{"formula": "trigonal Mo2 S6 W1", "sg": "P3m1, #156", "xc": "r2SCAN+rVV10", "electron effective mass m* [m0]": 0.74}
{"formula": "monoclinic Ba1 Cl1 O4 Tc1", "sg": "C2/m, #12", "xc": "r2SCAN", "electron effective mass m* [m0]": 5.80}
{"formula": "KY(NH2)4", "sg": "C2/c", "xc": "r2SCAN", "electron effective mass m* [m0]": 0.50}
{"formula": "Li4NdTm3Se8", "sg": "R-3m", "xc": "r2SCAN", "electron effective mass m* [m0]": 0.49}